Sb₂TeSe₂ (R3̄m, rhombohedral) by HSE06 => computed least direct gap 0.76 eV
cadmium orthosilicate (R3̄, rhombohedral) by r²SCAN0 => volume 15.0 Å³ per atom